First-principles data

| crystal | symmetry | system | functional | theoretical largest energy gap near the Fermi level [eV] | theoretical ε(lowest unoccupied) − ε(highest occupied) [eV] |
|---|---|---|---|---|---|
| SrLa₂SnO₆ | #148 | Ba_Sr center, 1 of 4 replaced | MS0 | 4.305 | 4.305 |